First-principles data

Hf2SnO (Fdd2) by HSE06 → volume 18 Å³/atom
CsAsCl6 (F-43m, #216), on the lattice of CsVCl6 by r2SCAN → shear modulus (Hill average) 2.95 GPa, Young's modulus (Hill average) 7.88 GPa, elastic constant C11 10.02 GPa, elastic constant C12 6.87 GPa, elastic constant C44 4.48 GPa
LaNi2S4 (I41/a, #88), spins alternating (110) planes by PBEsol → volume 18 Å³/atom
MgZrPdAg (F-43m, #216) by PET-OMat-S (machine-learned potential) → volume 18 Å³/atom
Y6In2CN (P4/mmm) by WC+SOC → density of states within about 0.2 eV of the Fermi level 0.339 states/eV per atom
La3Cu2Sn4 (C2/m, #12) by LDA → density of states within about 0.2 eV of the Fermi level 0.425 states/eV per atom
ScAuS2 (R-3m, #166) by PET-OMat-S (machine-learned potential) (remark: without LO-TO splitting) → highest zone-center phonon frequency 264 cm-1
C10H4Cl5NO2S (P-1, #2), -3% uniaxial strain along [001] by BEEF-vdW → energy relative to the unstrained cell 0.464 meV/atom, uniaxial stress, positive in tension -0.235 GPa
Sr6TaO8 (Fm-3m, #225) by SevenNet-0 (machine-learned potential) → formation energy -2.8 eV/atom
Sc3Mn2PtGe3 (Amm2), spins alternating (010) planes by r2SCAN → density of states within about 0.2 eV of the Fermi level 0.712 states/eV per atom, largest spin moment on one atom 3.684 μB, energy relative to the ferromagnetic start 16.90 meV per Mn atom
WSbBi (I4/mmm), -0.8% uniaxial strain along [001] by SG4 → density of states within about 0.2 eV of the Fermi level 0.481 states/eV per atom
TiSn2NbSe8 (P3m1), -3% biaxial strain in the (0001) plane, other dimensions held by rVV10 → calculated band gap 0.0 eV